Computed values

crystal	symmetry	case	functional	volume [Å³/atom]
HfZrC2	R-3m	+1% biaxial strain in the (0001) plane	PBEsol	12.6